DFT results

compound; space group; case; theory; result
YGeTaO6; No. 149; under biaxial strain of -1% in the (0001) plane; HSE06; mean electron mass 0.68 electron masses
VTiZrHfS8; No. 10; in the HfZrTiSnS8 lattice; r2SCAN+rVV10; "mean distance to the nearest neighbour 2.467 Å; mean distance from the V site to its 6 nearest neighbours 2.441 Å"
PdTeO3; No. 11; -; r2SCAN+rVV10; theoretical band gap 0.70 eV
Pb4Ir3; No. 166; -; MACE-MPA-0 (machine-learned potential); bulk modulus 113 GPa
Zn2SSe; No. 31; -; PBEsol+D3(BJ); theoretical band gap 1.51 eV
Al2Mg3SiO8; No. 8; -; PBEsol; volume 10.0 Å³ per atom
Mg2As2O7; No. 2; -; rSCAN; "onset of strong absorption (10 per μm) 5.363 eV; reflectance at 589 nm 7.811 %; refractive index at 589 nm 1.776; extinction coefficient at 589 nm 0.000; refractive index at 193 nm 1.969; extinction coefficient at 193 nm 0.368"
GaCo6Fe5; No. 65; under +1.5% shear between [001] and [010]; HSEsol; theoretical band gap 0.00 eV